{"compound": "a-Al2O3/a-InGa3Zn2O8 stack", "system": "O atom (bonded to 3 Al at 1.78 to 1.95 Å and 1 Zn at 2.01 Å; 1.1 Å into the amorphous Al2O3 from the interface) in a stack", "method": "HSE06 ΔSCF", "remark": "atoms' shifts narrowly missed their lab check; one small model of the interface; includes this model's interface dipole", "E_B − ⟨E_B⟩ for O 1s (average taken inside the amorphous InGa3Zn2O8) [eV]": 0.61}
{"compound": "bare Mo(110)", "system": "O atom (in C10H14CuO4; bonded to C and Cu, and to Mo of the surface) of the adsorbed product of the step Cu(acac)2 → Cu(acac)* + acac*, coverage 0.89 per nm²", "method": "PBEsol ΔSCF on r2SCAN+rVV10 geometries", "remark": "not checked against measurements; the product may have lower forms", "oxygen 1s core-electron binding energy shift (ΔCEBE) from O bonded to 2 H in gaseous H2O, after addition of the work function of the surface without adsorbate [eV]": -3.68}
{"compound": "SiO2 on (110)-oriented Si", "system": "O atom (bonded to 1 H at 0.99 Å and 2 Si at 1.74 to 1.88 Å; bonded to the added H; 1.0 Å into the amorphous SiO2 from the interface) at interstitial H (charge +1; 1.3 Å into the amorphous SiO2 from the interface) in a stack", "method": "PBEsol ΔSCF on HSE06 geometries", "remark": "atoms' shifts narrowly missed their lab check; one small model of the interface", "O 1s chemical shift from the average binding energy in the bulk-like region of the amorphous SiO2 in the absence of the defect [eV]": 1.85, "O 1s binding energy shift due to initial-state effects, relative to the line averaged over the interior of the amorphous SiO2 before the defect is introduced [eV]": 2.80, "final-state relaxation component of the oxygen 1s photoemission shift from the average line inside the amorphous SiO2 before the defect is introduced [eV]": -0.95}
{"compound": "amorphous InGaZnO4", "system": "O atom (neighbours Ga at 1.82 Å (which has 4 O), Ga at 1.84 Å (4 O), Ga at 2.01 Å (5 O); 2.35 Å from the defect) at interstitial H (charge -1; as H on metal; nearest metals In at 1.7 Å, Ga at 1.9 Å, Ga at 2.9 Å, In at 3.4 Å and In at 3.5 Å)", "method": "LAK ΔSCF on r2SCAN geometries", "remark": "not checked against measurements; a learned potential made the glass; usually not the lowest form at this charge; without the cell's charged background, about 0.2 eV higher per unit of positive charge", "O 1s binding energy relative to the average for oxygen in the defect-free film [eV]": -0.21}
{"compound": "a-InGaZnO (In:Ga:Zn = 10:1:1)", "system": "O atom (neighbours In at 2.16 Å (which has 6 O), In at 2.19 Å (5 O), In at 2.21 Å (5 O), In at 2.41 Å (6 O); 1.77 Å from the defect) at an O vacancy (charge +2; the missing O was bonded to 3 In; nearest metals In at 1.7 Å, In at 2.3 Å, In at 2.4 Å, In at 3.1 Å and In at 3.3 Å)", "method": "r2SCAN ΔSCF", "remark": "not checked against measurements; a learned potential made the glass; includes a lasting rearrangement of the glass; without the cell's charged background, about 0.2 eV higher per unit of positive charge", "O 1s binding energy relative to the average for oxygen in the defect-free film [eV]": 0.26}
{"compound": "wurtzite zinc oxide", "space_group": "P63mc, no. 186", "system": "Al_Zn, charge +1, atom: O with 1 Al at 1.79 Å and 3 Zn at 2.05 to 2.06 Å, 1.8 Å from the defect", "method": "HSE06 ΔSCF on r2SCAN geometries", "remark": "such values missed their lab check", "O 1s core-level binding energy shift from the defect-free crystal [eV]": 1.06}
{"compound": "a-Al2O3/a-In3GaZn2O8 stack", "system": "O atom (bonded to 1 N at 1.54 Å and 2 Al at 1.79 to 1.80 Å; bonded to the added N; 4.3 Å into the amorphous Al2O3 from the interface) at an O vacancy with added N (charge +1; 5.2 Å into the amorphous Al2O3 from the interface) in a stack", "method": "PBEsol ΔSCF on HSE06 geometries", "remark": "atoms' shifts narrowly missed their lab check; one small model of the interface; includes a wider rearrangement of the stack; a final state kept from drawing electrons into an empty level; includes this model's interface dipole", "O 1s chemical shift from the average binding energy in the bulk-like region of the amorphous In3GaZn2O8 in the absence of the defect [eV]": 2.24, "O 1s binding energy shift due to initial-state effects, relative to the line averaged over the interior of the amorphous In3GaZn2O8 before the defect is introduced [eV]": 1.17, "final-state relaxation component of the oxygen 1s photoemission shift from the average line inside the amorphous In3GaZn2O8 before the defect is introduced [eV]": 1.07}
{"compound": "monoclinic HfO2", "space_group": "P21/c", "system": "As on Hf's site, charge +1, atom: O with 1 As at 1.81 Å and 2 Hf at 2.13 to 2.20 Å, 1.8 Å from the defect", "method": "HSE06 ΔSCF on r2SCAN geometries", "remark": "such values missed their lab check", "O 1s XPS chemical shift vs. the equivalent site in the defect-free crystal [eV]": 0.93, "O 1s core-level shift with respect to the site-averaged pristine bulk value [eV]": 0.67}
{"compound": "pair of (001) TiN electrodes separated by amorphous HfO2 and amorphous SiO2 (stack enriched in O by 1.7 atoms/nm²)", "system": "O atom (bonded to 2 Hf at 2.03 to 2.13 Å and 1 Ti at 2.08 Å; 2.8 Å from the defect's centre; 2.1 Å into the amorphous HfO2 from the electrode's outer plane) at an O vacancy (2.1 Å into the amorphous HfO2 from the electrode's outer plane) in a stack", "method": "r2SCAN ΔSCF", "remark": "atoms' shifts narrowly missed their lab check; one small model of the interface; includes a wider rearrangement of the stack; atoms move off their sites; the shift's zero is unsure by a few tenths of an eV", "ΔE_B(O 1s) relative to the mean E_B 3 to 5.5 Å from the metal in amorphous HfO2 without the defect [eV]": -0.87}
{"compound": "amorphous In-Ga oxide (In:Ga = 1:2)", "system": "O atom (neighbours Ga at 1.86 Å (which has 5 O), In at 2.04 Å (5 O), In at 2.14 Å (6 O); H at 2.26 Å; 2.26 Å from the defect) at interstitial H (charge -1; as H on metal; nearest metals Ga at 1.5 Å, Ga at 2.1 Å, In at 2.8 Å, Ga at 2.8 Å and In at 2.9 Å)", "method": "LAK ΔSCF on r2SCAN geometries", "remark": "not checked against measurements; a learned potential made the glass; usually not the lowest form at this charge; without the cell's charged background, about 0.2 eV higher per unit of positive charge", "O 1s binding energy relative to the average for oxygen in the defect-free film [eV]": -0.35}
{"compound": "a-InGaZnO (In:Ga:Zn = 1:1:2)", "system": "O atom (neighbours Ga at 1.82 Å (which has 4 O), Zn at 1.92 Å (4 O), Zn at 1.95 Å (3 O); 3.47 Å from the defect) at an O vacancy (charge 0; the missing O was bonded to 2 In and 2 Zn; nearest metals Zn at 1.7 Å, In at 2.2 Å, In at 2.6 Å, Zn at 3.0 Å and Ga at 3.1 Å)", "method": "r2SCAN ΔSCF", "remark": "not checked against measurements; a learned potential made the glass", "O 1s binding energy relative to the average for oxygen in the defect-free film [eV]": -0.58}
{"compound": "a-La2O3/a-SiO2 stack", "system": "O atom (bonded to 1 Si at 1.61 Å and 2 La at 2.59 to 2.63 Å; 0.6 Å into the amorphous La2O3 from the interface) in a stack", "method": "r2SCAN ΔSCF on HSE06 geometries", "remark": "atoms' shifts narrowly missed their lab check; one small model of the interface", "E_B − ⟨E_B⟩ for O 1s (average taken inside the amorphous La2O3) [eV]": 1.65}